Simulation summary

tetragonal WO$_3$ (#130), substitutional N impurity at the O site (next to 1 W), 4.17% N by r2SCANh -> calculated highest occupied to lowest unoccupied eigenvalue gap 0.000 eV, net magnetic moment of the simulation cell (spin only) 1 Bohr magnetons
GeSi$_2$O$_6$ (#5), substitutional Ga impurity at the Si site, 25% Ga by r²SCAN -> net magnetic moment of the simulation cell (spin only) 1 Bohr magnetons, largest atomic spin magnetic moment 0.216 Bohr magnetons
Zr$_2$Si (101) surface (#140), 6.2 Å film by LDA (remark: doubtful: it includes the strain energy of another functional's geometry) -> surface energy per unit area 2.37 J/m2
In$_2$GaTe$_3$ (#71), neutral Te monovacancy (site 1 of 2), 30-atom cell, from the pure elements by r²SCAN -> E$_{form}$ 1.80 eV